gaseous Ga(MeCp)Me2, name: dimethyl(methylcyclopentadienyl)gallium by ωB97M-V//ωB97X-D3(BJ) (remark: not checked against measurements) → vertical ionization energy 8.02 eV, adiabatic ionization energy 7.39 eV, adiabatic electron affinity 0.11 eV, anion vertical detachment energy 1.15 eV
gaseous TiCl3(NH3), name: amminetrichlorotitanium by r2SCAN-D4//ωB97X-D3(BJ) (remark: not checked against measurements) → vertical ionization energy 7.30 eV, adiabatic ionization energy 7.00 eV, vertical electron affinity 0.80 eV, adiabatic electron affinity 1.21 eV, anion vertical detachment energy 1.73 eV
gaseous Pt(CO)2(NCMe), name: (acetonitrile)dicarbonylplatinum by B2GP-PLYP-D3(BJ)//ωB97X-D3(BJ) (remark: not checked against measurements) → vertical ionization energy 8.34 eV, adiabatic ionization energy 7.41 eV, adiabatic electron affinity (the anion is in loosely held pieces) 0.91 eV, anion vertical detachment energy (the anion is in loosely held pieces) 1.35 eV
gaseous ReO2(NH2), name: amidodioxorhenium by CCSD(T)//ωB97X-D3(BJ) (remark: not checked against measurements) → vertical ionization energy 8.99 eV, adiabatic ionization energy 8.95 eV, vertical electron affinity 0.72 eV, adiabatic electron affinity 1.52 eV, anion vertical detachment energy 2.26 eV
gaseous SnCl(OH), name: chloro(hydroxo)tin by CCSD(T)//ωB97X-D3(BJ) (remark: not checked against measurements) → vertical ionization energy 10.32 eV, adiabatic ionization energy 9.85 eV, vertical electron affinity 0.83 eV, adiabatic electron affinity 1.05 eV, anion vertical detachment energy 1.20 eV
gaseous Ir(Me-amd)2, name: bis(N,N'-dimethylacetamidinato)iridium by ωB97M-V//ωB97X-D3(BJ) (remark: not checked against measurements) → vertical ionization energy 6.11 eV
gaseous CoH2Cl, name: chlorodihydridocobalt by r2SCAN-D4//ωB97X-D3(BJ) (remark: not checked against measurements; the double hybrid and the other functionals disagree; a ground state's spin is unsure; a species has a lower, rearranged form) → vertical ionization energy 9.23 eV
gaseous WOS, name: oxosulfidotungsten by B2GP-PLYP-D3(BJ)//ωB97X-D3(BJ) (remark: not checked against measurements; a ground state's spin is unsure; spin-contaminated) → vertical ionization energy 8.44 eV, adiabatic ionization energy 8.32 eV